Calculated properties

## MeNH2 adsorbed on bare Ge(100), with buckled dimers (p(2×2)), non-dissociative adsorption, θ = 0.78 nm⁻²
r2SCAN+rVV10 results
shortest bond from adsorbate N to surface Ge: 2.09 Å
largest change in C-N bond length on adsorption: 0.016 Å
largest change in C-H bond length on adsorption: -0.009 Å
largest change in N-H bond length on adsorption: 0.006 Å